Simulation summary

Q: What does rVV10 give for Mo4S5Se3 (Cm)?
A: The enthalpy of formation is -0.83 eV/atom.

Task: estimate the HSE06 result for Li2CdSnTe4 (I-42m).
Answer: enthalpy of formation -0.68 eV/atom

Q: What does AM05 give for GeSi6C (P3m1) (remark: doubtful: it includes the strain energy of another functional's geometry)?
A: The enthalpy of formation is 0.29 eV/atom.

Q: What does PET-MAD-S 1.6 (machine-learned potential) give for In2Ga3Al2Sb7 (R3m)?
A: The enthalpy of formation is -0.23 eV/atom.

Q: What does rMS-RPBEl give for Cd4SSe2Te (P4mm) (remark: doubtful: it includes the strain energy of another functional's geometry)?
A: The enthalpy of formation is -0.33 eV/atom.

Task: estimate the optB88-vdW result for SnMoS2Se2 (P3m1) (remark: doubtful: it includes the strain energy of another functional's geometry).
Answer: enthalpy of formation -0.42 eV/atom

Task: estimate the RPA@r2SCAN result for ZrGe (Fm-3m).
Answer: enthalpy of formation -0.76 eV/atom

Q: What does rev-vdW-DF2 give for Sc3Ru2Ni (Cmmm) (remark: doubtful: it includes the strain energy of another functional's geometry)?
A: The enthalpy of formation is -0.58 eV/atom.

Q: What does r2SCAN give for ZrRu2Si2 (I4/mmm)?
A: The enthalpy of formation is -0.84 eV/atom.

Task: estimate the r2SCAN result for K3MgZnBiO6 (C2).
Answer: enthalpy of formation -1.70 eV/atom

Q: What does SCAN give for Ca3Li2Al (P4/mmm) (remark: doubtful: it includes the strain energy of another functional's geometry)?
A: The enthalpy of formation is -0.07 eV/atom.

Task: estimate the SCAN result for BaIrF6 (R-3m) (remark: doubtful: it includes the strain energy of another functional's geometry).
Answer: enthalpy of formation -2.69 eV/atom

Task: estimate the PBEsol result for In4GaP3Sb2 (Imm2).
Answer: enthalpy of formation -0.13 eV/atom

Q: What does WC give for SrLaAl2Si2 (P-3m1)?
A: The enthalpy of formation is -0.53 eV/atom.

Q: What does PBEsol+D3 give for In3AlP3As (Pmm2) (remark: doubtful: it includes the strain energy of another functional's geometry)?
A: The enthalpy of formation is -0.28 eV/atom.

Q: What does r2SCAN give for Li2TiSe3 (Imm2)?
A: The enthalpy of formation is -1.29 eV/atom.